DFT (r2SCAN) gives tetragonal strontium chromite an average chromium spin moment with its induced spin polarisation included of 1.87 Bohr magnetons.